DFT results

clean Ir(111), C atom (in CH3Cl2Si; bonded to 3 H and Si) of reacted SiMeCl3 (split into CH3Cl2Si (on Ir) and Cl (on Ir)), coverage 0.98 per nm²; PBEsol ΔSCF on r2SCAN+rVV10 geometries (remark: its lab check passed, but had no case like this; other products may be lower); C 1s core-electron binding energy (CEBE) from E$_F$ on a scale anchored to one measured line: 283.59 eV
tetragonal Ru$_2$Al$_3$ [I4/mmm, no. 139], averaged over orientations, single crystal with fully diffuse surfaces; PBEsol + a Boltzmann size-effect model (remark: not checked against measurements; its bulk resistivity comes from a calculation that missed its lab check); electrical resistivity as a 5 nm thin film at 295 K: 31.3 μΩ cm; electrical resistivity as a 10 nm thin film at 295 K: 22.2 μΩ cm; electrical resistivity as a 20 nm thin film at 295 K: 17.1 μΩ cm; electrical resistivity as a 50 nm thin film at 295 K: 13.8 μΩ cm
indium arsenide, point defect Ge$_{\mathrm{In}}$, charge +1, no free-carrier scattering, 1e20 defects/cm³; r2SCAN + T-matrix and Boltzmann transport (remark: this method missed its lab check on dopants that give free carriers; the defect's scattering is probably a little low; the host's gap nearly or wholly closes in this functional); lattice thermal conductivity (LTC) at T = 200 K: 28.5 W/(m·K); lattice thermal conductivity (LTC) at T = 400 K: 13.9 W/(m·K); lattice thermal conductivity (LTC) at T = 600 K: 8.81 W/(m·K)
the aqueous equilibrium [Cu(H2O)4]⁺ + C3H10N2 ⇌ [Cu(C3H10N2)(H2O)]⁺ + 3 H2O, ligand, in any protonation state: 1,3-diaminopropane; ωB97M-V/SMD//B3LYP-D4 with 12 explicit outer waters plus a DLPNO-CCSD(T) correction found without them (remark: the same calculation in ωB97M-V/SMD missed its lab check; the method's mean absolute error on like measurements is 2.3 log units); log10 of the complex formation constant at 25 °C: 9.7
SiI$_3$N(C(CH$_3$)(NCH$_3$))(CH$_3$) fragment on Co–Si-terminated CoSi (100); r2SCAN+rVV10//rev-vdW-DF2 (remark: the same calculation in rev-vdW-DF2 missed its lab check; a lower, chelated state may have been missed; some starts fell apart, so it may be short-lived; the slab's lower magnetic state isn't used); E$_{ad}$ (negative = bound): -2.27 eV; E$_f$ vs. CH$_4$(g), NH$_3$(g), SiH$_4$(g), HI(g) and H$_2$(g): 0.07 eV
cleavage of the Ge–Si bond by HF in water for the GeH(SiH$_3$)$_2$-SiH$_3$ cluster model of SiGe, 3 further explicit waters, etchant at 1 mol/L, direct path with no adduct; PBE0-D3(BJ)/SMD//B3LYP-D4 (remark: this method missed its lab check; the change with temperature is unreliable; ωB97M-V's barriers for Ge and SiGe are far above those from measured etch rates); log10 of the reaction rate per bond in 1/s from the Eyring equation at 80 °C with 1 M etchant: -16.0
the gas-phase abstraction Ir(EtCp)(chd) + OH → Ir(cyclo[C(CH2CH2)CHCHCHCH])(chd) + H2O, chd: 1,3-cyclohexadiene; ωB97M-V//ωB97X-D3(BJ) (remark: this method missed its lab check on transition metals' reaction enthalpies); ΔH$_{rxn}$ at 298 K: -66.7 kJ mol⁻¹; Gibbs free energy of reaction at 100 °C and 1 bar: -71.7 kJ mol⁻¹; Gibbs free energy of reaction at 200 °C and 1 bar: -73.4 kJ mol⁻¹; Gibbs free energy of reaction at 300 °C and 1 bar: -75.1 kJ mol⁻¹; Gibbs free energy of reaction at 400 °C and 1 bar: -77.0 kJ mol⁻¹
Si$_{32}$C$_{16}$O$_{48}$H$_{32}$ model of organosilicate glass (SiCOH) in which one bridge in four is CH$_2$, reaction Si-C + HF → Si-F + H-C of one molecule with one Si-C bond, at one 1.85 Å bond picked as typical, with the attacked Si bonded to 2 O and 2 C, and the leaving C to 2 H and 2 Si at angles of 105°, 109° and 118° to the bond, in the product; r2SCAN+rVV10 (remark: the glass is a bond-switching model); Si–C distance (attacked atom to leaving atom): 3.56 Å; internuclear distance r between the attacked silicon and the fluorine of the attacking molecule: 1.59 Å; separation between the incoming molecule's F and the transferred H: 2.31 Å; r(leaving C···transferred H): 1.09 Å
SiHF adsorbed on Si-terminated NbSi2(10-12); rev-vdW-DF2 (remark: the surface itself rearranges); net QTAIM charge on the adsorbate: -0.35 e; Δφ on adsorption at 1.53 nm² per adsorbate: 0.08 eV; highest harmonic wavenumber of the adsorbate: 1470 cm⁻¹
(101)-oriented alpha-cristobalite SiO$_2$ with 4.9 Q3 Si-OH surface sites per nm², band of the C-C stretch of CH bonded to two C and Ru (the higher in wavenumber of 2 such; 2 modes per cell) at the reacting site after the step O-H* + RuCp2 → O-Ru(C5H5)* + CpH, 1.6 nm² cell; r2SCAN+rVV10 (remark: not checked against measurements; the product may have lower forms); out-of-plane IR intensity per cell: 0.6 km/mol
reaction AlCl(PH3)(g) + e⁻ → Al(PH3)⁻(g) + Cl(g); PBE0-D3(BJ)//ωB97X-D3(BJ) (remark: not checked against measurements); thermodynamic threshold (T = 0 K): 4.27 eV
hydroxyl-terminated monoclinic HfO$_2$($\bar{1}$11) with 2.3 terminal and 2.3 bridged OH per nm², band of the O-H stretch of OH bonded to Hf (one mode per cell) at the reacting site before the step OH* + EtSH → SEt* + H2O, 1.3 nm² cell; r2SCAN+rVV10 (remark: such values missed their lab check in r2SCAN+rVV10); ω$_{harm}$: 3809 cm⁻¹; band position with Morse anharmonic correction: 3623 cm⁻¹; harmonic wavenumber after deuteration (H → D): 2772 cm⁻¹
a 6-atom Ag cluster on bare β-Mo2N(001), lowest form found, unreacted with the surface; DFT-PBEsol (remark: the same calculation in r2SCAN+rVV10 missed its lab check); binding energy per atom relative to isolated adatoms (positive = bound): 0.04 eV; single-atom removal energy, referenced to an isolated adatom on the surface: -0.43 eV; E/atom above the bulk metal: 0.15 eV; binding energy per atom relative to free atoms (positive = bound): 2.94 eV; energy to split into supported clusters of 3 and 3 atoms: 0.74 eV
aqueous [SiF5(H2O)]⁻, octahedral, singlet; ωB97M-V/SMD//B3LYP-D4 with no outer waters; energy of the highest occupied molecular orbital: -11.867 eV; E$_{LUMO}$ (possibly a diffuse state): 0.848 eV; continuum-model energy of solvation: -295.7 kJ mol⁻¹; μ (center-of-mass origin): 7.63 D
two-atom system of uncharged Pd and Sn in free space, lowest electronic state found, relative to the separate atoms; scalar-relativistic LDA (remark: not checked against measurements); pair interaction energy at an interatomic distance of 1.4 Å: 41.60 eV; pair interaction energy at an interatomic distance of 1.5 Å: 24.98 eV; pair interaction energy at an interatomic distance of 1.6 Å: 14.08 eV; pair interaction energy at an interatomic distance of 1.8 Å: 2.560 eV; pair interaction energy at an interatomic distance of 2 Å: -1.996 eV; pair interaction energy at an interatomic distance of 2.2 Å: -3.514 eV
bare TiN(100) slab, reaction HCOOH → O2CH* + H* (by O-H scission, with the H going to the surface's N), 1.16 nm² cell; r2SCAN+rVV10; Bader net atomic charge of the reacting Ti at the saddle point: 1.91 e; Bader net atomic charge of the reacting N at the saddle point: -1.81 e; Bader net atomic charge of the reacting H at the saddle point: 0.58 e